Computed values

## (101)-oriented alpha-cristobalite SiO₂ with 4.9 Q3 Si-OH surface sites per nm², band of the O-H stretch of weakly hydrogen-bonded OH bonded to Si (one mode per cell) at the reacting site before the step O-SiMe3* + SiH2(NEt2)2 → O-SiH2(NEt2)* + SiMe3(NEt2) (earlier: SiMe3(NMe2) binds at O-H and loses NMe2 as HNMe2), 1.6 nm² per periodic cell
r2SCAN+rVV10 results
remark: not checked against measurements
infrared band strength per cell for out-of-plane polarisation: 17 km/mol